{"formula": "tetragonal CdGeN2 (cadmium germanium nitride)", "sg": "I-42d, #122", "xc": "DFT (r2SCAN)", "ε_elec from r2SCAN": 6.31}
{"formula": "monoclinic Ac2MgHfTe6", "sg": "P2_1/c, #14", "xc": "DFT (r2SCAN)", "ε_elec from r2SCAN": 11.55}
{"formula": "rhombohedral Ba2ZrNbO6", "sg": "R-3, #148", "xc": "DFT (r2SCAN)", "ε_elec from r2SCAN": 5.25}
{"formula": "RaAg2SnS4", "sg": "P3121", "xc": "DFT (r2SCAN)", "ε_elec from r2SCAN": 5.78}
{"formula": "monoclinic CdZn2Se3", "sg": "Cc, #9", "xc": "DFT (r2SCAN)", "ε_elec from r2SCAN": 6.47}
{"formula": "monoclinic LiBaMgSiN3", "sg": "C2/m, #12", "xc": "DFT (r2SCAN)", "ε_elec from r2SCAN": 4.93}
{"formula": "monoclinic Tl2In2SeS3", "sg": "C2/c, #15", "xc": "DFT (r2SCAN)", "ε_elec from r2SCAN": 6.79}
{"formula": "Hg2ZnBeS4", "sg": "I-4", "xc": "DFT (r2SCAN)", "ε_elec from r2SCAN": 6.79}
{"formula": "trigonal Al5Si4C4N5", "sg": "P3m1, #156", "xc": "DFT (r2SCAN)", "ε_elec from r2SCAN": 5.27}
{"formula": "monoclinic K2Dy4Cu4S9", "sg": "C2/m, #12", "xc": "DFT (r2SCAN)", "ε_elec from r2SCAN": 6.50}
{"formula": "tetragonal Mg9PdSi10P20", "sg": "I-4, #82", "xc": "DFT (r2SCAN)", "ε_elec from r2SCAN": 9.19}
{"formula": "cubic LiBiS2", "sg": "Fd-3m, #227", "xc": "DFT (r2SCAN)", "ε_elec from r2SCAN": 8.62}
{"formula": "ZnGaPS", "sg": "Pmn21", "xc": "DFT (r2SCAN)", "ε_elec from r2SCAN": 7.13}
{"formula": "triclinic Cu2Zn2Ge3I12", "sg": "P-1, #2", "xc": "DFT (r2SCAN)", "ε_elec from r2SCAN": 5.87}
{"formula": "cubic Ca3NF3", "sg": "Pm-3m, #221", "xc": "DFT (r2SCAN)", "ε_elec from r2SCAN": 3.14}
{"formula": "trigonal Li4Cd2P2Se", "sg": "P-3m1, #164", "xc": "DFT (r2SCAN)", "ε_elec from r2SCAN": 6.88}
{"formula": "monoclinic K3GeTe3", "sg": "C2/c, #15", "xc": "DFT (r2SCAN)", "ε_elec from r2SCAN": 5.22}
{"formula": "trigonal Al2(AsO4)(PO4)", "sg": "P3_221, #154", "xc": "DFT (r2SCAN)", "ε_elec from r2SCAN": 2.44}
{"formula": "rhombohedral Cs4NbSbS3", "sg": "R3m, #160", "xc": "DFT (r2SCAN)", "ε_elec from r2SCAN": 4.17}
{"formula": "CsAgHfSe3", "sg": "Cmcm", "xc": "DFT (r2SCAN)", "ε_elec from r2SCAN": 7.40}
{"formula": "rhombohedral perovskite BiAlO3", "xc": "DFT (r2SCAN)", "ε_elec from r2SCAN": 5.43}
{"formula": "trigonal LuCuSe2", "sg": "P3m1, #156", "xc": "DFT (r2SCAN)", "ε_elec from r2SCAN": 8.55}
{"formula": "Ta3Co3GaSiAs", "sg": "C2221", "xc": "DFT (r2SCAN)", "ε_elec from r2SCAN": 18.60}
{"formula": "tetragonal ThTiO4", "sg": "I4_1/a, #88", "xc": "DFT (r2SCAN)", "ε_elec from r2SCAN": 4.80}
{"formula": "orthorhombic AgHfIrS4", "sg": "Imma, #74", "xc": "DFT (r2SCAN)", "ε_elec from r2SCAN": 10.00}
{"formula": "orthorhombic SrCuN", "sg": "Pnma, #62", "xc": "DFT (r2SCAN)", "ε_elec from r2SCAN": 9.04}
{"formula": "monoclinic Cd8Be3O11", "sg": "Cc, #9", "xc": "DFT (r2SCAN)", "ε_elec from r2SCAN": 4.83}
{"formula": "Cd3I5", "sg": "C2/m", "xc": "DFT (r2SCAN)", "ε_elec from r2SCAN": 4.79}
{"formula": "orthorhombic Ca2CdAs2", "sg": "Cmc2_1, #36", "xc": "DFT (r2SCAN)", "ε_elec from r2SCAN": 9.18}
{"formula": "rhombohedral Ba8Ga4HfTiTe2O24", "sg": "R-3m, #166", "xc": "DFT (r2SCAN)", "ε_elec from r2SCAN": 4.26}
{"formula": "Sr2Nb6OF16", "sg": "I4/m", "xc": "DFT (r2SCAN)", "ε_elec from r2SCAN": 3.98}
{"formula": "monoclinic Cd3Zn7Cl16", "sg": "Pm, #6", "xc": "DFT (r2SCAN)", "ε_elec from r2SCAN": 3.47}